Computed values

wurtzite aluminium nitride (space group P63mc, #186), Fe_Al defect, charge 0, spin 5/2, about C3v symmetry, nucleus: N with 3 Al at 1.88 to 1.89 Å and 1 Fe at 1.95 Å, 1.95 Å from the atom with the most spin, mean of 3 alike / r2SCAN on HSE06 geometries (remark: in a test radical the isotropic part was over 25% off the all-electron value) / isotropic ¹⁴N hfcc 4.83 MHz / nitrogen-14 anisotropic hyperfine parameter (A∥ − a)/2 0.93 MHz
wurtzite GaN (space group P63mc), In on Ga's site next to Mn on Ga's site, charge +2, spin 1, about C1 symmetry, nucleus: N with 1 Mn at 1.82 Å and 3 Ga at 2.04 Å, 1.82 Å from the atom with the most spin, mean of 2 alike / PBEsol on HSE06 geometries / isotropic ¹⁴N hfcc -1.32 MHz / nitrogen-14 anisotropic hyperfine parameter (A∥ − a)/2 -1.28 MHz / ¹⁴N NQCC 0.68 MHz / local spin population from Voronoi analysis 0.019 electrons